Computed values

| Crystal | Space group | System | Functional | Remark | Result |
|---|---|---|---|---|---|
| AlCr$_2$S$_6$Sc | R3 | Ga atom occupying an Al lattice site ($\mathrm{Ga_{Al}}$), 1 of 4 replaced | r2SCAN | - | lattice constant a 6.142 Å; lattice constant c 16.69 Å; mean distance from the doped site to its 6 nearest neighbours 2.446 Å; change in volume per atom 0.317 % |
| (110) Ir$_5$Mo surface | C2/m | slab thickness = 10.4 Å | HSE06 | - | calculated band gap 0.0 eV |
| (001) BaS$_4$Ti surface | C2/c | slab thickness = 11.1 Å | HSE12 | - | calculated band gap 2.5 eV |
| CIn$_4$S$_2$Si | I$\bar{4}$2m | - | PBE0+SOC | - | bulk modulus 71 GPa |
| TaFeAs | Pnma | neutral Ta-on-Fe antisite, 24-atom cell, from the pure elements | MS1 | doubtful: it includes the strain energy of another functional's geometry | formation energy 1.8 eV |
| (100) Ge$_2$La$_2$NSc$_2$ surface | I4/mmm | slab thickness = 10.9 Å | r2SCAN | - | work function 3.1 eV |
| FePt2Ni | I-4m2 | (100) surface, 9.3 Å film | LDA | - | magnetic moment 1.1 μB/atom |
| Br$_3$Ca$_4$ClF$_2$H$_2$ | Fmm2 | - | rVV10 | - | calculated band gap 4.1 eV |
| ScZrCoSi2 | C2/m | - | PBEsol | without LO-TO splitting | highest zone-center phonon 422 cm-1 |
| AuGa$_4$Pd$_3$Sr$_2$ | P$\bar{4}$m2 | neutral Ga vacancy ($\mathrm{V_{Ga}}$) (site 3 of 3), 30 atoms/cell | r2SCAN | - | density of states within about 0.4 eV of the Fermi level 0.435 states/eV per atom |
| (100) Pt$_7$Sn$_3$ surface | C2/m | slab thickness = 15.2 Å | r2SCAN+SOC | - | work function 4.5 eV |
| AlGa$_2$InSb$_4$ | P$\bar{4}$2m | Ni atom occupying a Ga lattice site ($\mathrm{Ni_{Ga}}$), 1 of 8 replaced | MACE-MPA-0 (machine-learned potential) | - | substitution energy 0.6 eV |
| (100) Cu$_3$HfTi surface | P4/nmm | slab thickness = 4.8 Å | HSE06 | - | calculated band gap 0.0 eV |
| Cd$_3$Se$_2$Te$_4$Zn$_3$ | P3m1 | Mn atom occupying a Zn lattice site ($\mathrm{Mn_{Zn}}$) (site 2 of 3), 1 of 9 replaced | r2SCAN | - | net spin moment of the cell 5 μB; largest spin moment on one atom 4.491 μB |
| (11$\bar{2}$0) MgSc$_2$Se surface | R$\bar{3}$m | slab thickness = 7.2 Å | r2SCAN | - | calculated band gap 0.0 eV |
| NbNiSn | P6$_3$/mmc | - | HSE06 | - | density of states within about 0.4 eV of the Fermi level 0.455 states/eV per atom |